{"formula": "BiSr4I5", "sg": "C2/m", "case": "Fe(Sr), Wyckoff position 4i (0.5, 0, 0.76), at the chemical potential limit that most favours the defect", "xc": "r2SCAN+rVV10 with HSE06 band edges", "defect formation energy at mid-gap [eV]": 2.30}
{"formula": "CuMg2GaS4", "sg": "I-42m", "case": "self-trapped hole", "xc": "r²SCAN", "self-trapping energy [eV]": 0.10, "energy level above the valence band maximum [eV]": 0.31, "lattice deformation energy [eV]": 0.21}
{"formula": "I-WCu2S4", "case": "Vac(S)", "xc": "r2SCAN+rVV10 with HSE06 band edges", "emission FWHM at 300 K for electron capture in charge state +1 [eV]": 0.30}
{"formula": "SnCuRhHf(100) surface", "sg": "F-43m", "case": "terminated by half a plane of RhCu over HfSn", "xc": "r²SCAN", "electron work function [eV]": 4.22}
{"formula": "RhAgF6", "sg": "P-1", "xc": "r²SCAN", "minimum Rh–F interatomic distance [Å]": 1.88, "minimum Ag–F interatomic distance [Å]": 2.15}
{"formula": "KYSe2O6(101) surface", "sg": "Pnma", "case": "terminated by O over 2 K, from the bulk band edges", "xc": "r²SCAN", "conduction band minimum below the vacuum level [eV]": 1.03}
{"formula": "alpha-quartz SiO2", "sg": "P3_221", "case": "Vac(O)–F(O) center", "xc": "PBE0", "remark": "F_O–v_O(+3) may not be converged", "complex binding energy (positive if bound) for F(O) (q = +1) + Vac(O) (q = +2) → (F(O)-Vac(O)) (q = +3) [eV]": -0.80}
{"formula": "monoclinic ZrO2", "case": "Si(Zr)–N(O) center", "xc": "r²SCAN", "remark": "N_O–Si_Zr(+4) has rearranged away from the named sites", "(+4/+3) thermodynamic transition level above the valence band edge [eV]": 0.51}
{"formula": "ordered LiTa0.5Nb0.5O3", "sg": "R3", "case": "Nb(Ta)", "xc": "r2SCAN with HSE06 band edges", "remark": "further charges may be stable", "N_unpaired (q = +4)": 0.00, "N_unpaired (q = +3)": 1, "N_unpaired (q = 0)": 0.00, "N_unpaired (q = -1)": 1}
{"formula": "Al5Ir2(10-11) surface", "sg": "P6_3/mmc", "case": "terminated by Al over Al and 2 Ir and, on the other side, terminated by Al over 2 Ir", "xc": "r²SCAN", "average surface energy [J m-2]": 1.85, "tensile surface stress averaged over both faces and all in-plane directions [N/m]": 1.8}
{"formula": "Pb2PdBr6", "sg": "P21/c", "case": "(111) surface, ending in Br over Br and Br, from the bulk band edges", "xc": "HSE06", "VBM depth below vacuum [eV]": 7.24}
{"formula": "Mg3Nb2O8", "sg": "Cmce", "case": "Al on Mg's site, site 8e at 0.25 0.13 0.25", "xc": "r2SCAN with HSE06 band edges", "remark": "further charges may be stable", "(+1/0) thermodynamic transition level above the valence band edge [eV]": 5.04, "(+1/0) thermodynamic transition level below the conduction band edge [eV]": 1.07, "(0/−1) thermodynamic transition level above the valence band edge [eV]": 5.47, "(0/−1) thermodynamic transition level below the conduction band edge [eV]": 0.64}
{"formula": "ZrAlSbO6(100) surface", "sg": "P4_2nm", "case": "terminated by 3 O over AlZrSb", "xc": "r²SCAN", "half the trace of the surface stress tensor (tensile positive) [N/m]": 1.1}
{"formula": "Rh3Pa3Sb4", "sg": "I-43d", "xc": "r²SCAN", "minimum Rh–Sb interatomic distance [Å]": 2.69, "minimum Pa–Rh interatomic distance [Å]": 2.94}
{"formula": "PKU-5 (Al4B6O15)", "case": "(11-20) surface, ending in O over Al and, on the other side, ending in O over B", "xc": "r²SCAN", "average surface energy [J m-2]": 1.46, "energy of occupied surface states above the valence band maximum [eV]": 1.27, "unoccupied surface-state position below the conduction band edge [eV]": 0.87, "tensile surface stress averaged over both faces and all in-plane directions [N/m]": 1.4}
{"formula": "PrKS2(10-14) surface", "sg": "R-3m", "case": "terminated by S over KPr", "xc": "r2SCAN+rVV10", "outward relaxation of surface S atoms relative to the slab center [Å]": -0.02}